Calculated properties

Crystal; Theory; Remark; per-path rate constant for hopping in the lowest-barrier direction at 25 °C [s⁻¹]; per-path rate constant for hopping in the lowest-barrier direction at 100 °C [s⁻¹]; per-path rate constant for hopping in the lowest-barrier direction at 250 °C [s⁻¹]; per-path rate constant for hopping in the lowest-barrier direction at 400 °C [s⁻¹]
single Mo adatom on the Cu(111) surface whose outermost layer is one-quarter Zr; transition-state theory on RPBE with r²SCAN+rVV10's prefactor; "not checked against measurements; the added element's arrangement is assumed; only a scale, as the barrier is under 3 kT"; 2.7e+11; 3.9e+11; 5.9e+11; 7.4e+11